Computed values

## TaMo in #221, spin-orbit: if heavy
the Boltzmann equation for a metal (r²SCAN, scaled by Ziman's formula, with PBEsol's spin-orbit correction) results
r2SCAN Ziman electron-phonon resistivity at 77 K, SOC-corrected where applicable: 0.61 μΩ-cm

## Cu2CoAlO4 in #164, temperature: 300
r²SCAN results
phonon thermal conductivity κ_ph in the direction where it is highest, from the Boltzmann equation with r2SCAN at room temperature: 85.22 W/m·K
average LTC at room temperature excluding isotope scattering, from r2SCAN Boltzmann transport calculations: 78.91 W/m·K
four-phonon (4ph) share of scattering among the phonons responsible for heat transport at room temperature from the Peierls–Boltzmann equation in r2SCAN: 7.8 %
phonon mean free path at 50% cumulative lattice thermal conductivity at room temperature (BTE, r2SCAN): 104.0 nm
lattice thermal conductivity along the a axis at room temperature from the Boltzmann transport equation with r2SCAN: 73.65 W/m·K
r2SCAN lattice thermal conductivity κ_L in the b direction at room temperature from the phonon Boltzmann equation: 73.65 W/m·K

## CaMgZn2O4 in #31
r²SCAN results
remark: without LO-TO splitting
ω_max(Γ): 585 cm-1

## Mo3O4 in #176
r²SCAN results
volumetric mass density: 6.69 g/cm^3
ΔE vs. competing phases: 276 meV atom⁻¹
cohesive energy of the solid: 5.57 eV/atom
electronic DOS g(E_F): 0.17 per eV per atom

## Ag2HgSnTe3S in #8
r²SCAN+rVV10 results
bulk modulus B_0: 40 GPa

## ScMo2O6 in #4
r²SCAN+U results
calculated minimum direct band gap: 1.11 eV

## Ag2ZnO2 in #14
HSE06 results
calculated bandgap: 1.54 eV

## Co3RuSi4 in #146
r²SCAN results
calculated bandgap: 0.00 eV

## HgCd3In2As2S4 in #1
HSEsol results
net magnetic moment μ: 0.00 μ_B/atom

## Zr3Al3C5 in #194
r²SCAN+rVV10, for the best-conducting or the mean polarisation results
ħω at interband Im ε = 1 (best-conducting or mean polarization): 1.21 eV
lowest plasmon energy (best-conducting or mean polarization): 1.08 eV

## Mg2ZnN2 in #156
r²SCAN results
calculated bandgap: 1.09 eV

## W3B2 in #12
r²SCAN results
formation energy from the elements: -0.21 eV/atom

## B-type dysprosium oxide(20-1) slab
r²SCAN results
remark: 4f levels left out
ionization potential (IP): 6.45 eV

## Zr3N2 in R-3c, (01-12) surface
r²SCAN results
electron work function: 2.94 eV

## NaTa3Ir3CuSnGeSb2(11-20) slab in #160
r²SCAN results
γ_surf: 1.84 J/m2

## LiSeH in #164
r²SCAN+rVV10 results
volumetric mass density: 2.44 g/cm^3
cohesive energy of the solid: 2.86 eV/atom

## InGa2N3 in #36
G0W0 from r²SCAN results
offset of the lowest direct bandgap above the fundamental bandgap in one-shot GW before excitonic corrections: 0.00 eV

## Sc2ZrN2 in #164
r²SCAN results
ρ(300 K) for 8 nm × 8 nm wire from r2SCAN: 29.2 μΩ-cm

## MgGaSiAs3 in #9
r²SCAN+rVV10 results
volumetric mass density: 4.17 g/cm^3
ΔE vs. competing phases: 25 meV atom⁻¹
cohesive energy of the solid: 3.54 eV/atom

## Li2BeSe2 in #72
r²SCAN+rVV10 results
volumetric mass density: 3.55 g/cm^3
ΔE vs. competing phases: 75 meV atom⁻¹
cohesive energy of the solid: 3.66 eV/atom

## Na3Al3W2O12 in #230
r²SCAN results
atomic volume: 11.4 Å³ per atom

## MgCd2P2 in P-3m1
HSE06 with spin-orbit coupling where it matters results
electron effective mass: 0.22 m_0

## CaYOs4 in P63mc
GGA-PBEsol results
atomic volume: 17.4 Å³ per atom

## MnCoZn2(010) slab in #71
r²SCAN results
γ_surf: 1.68 J/m2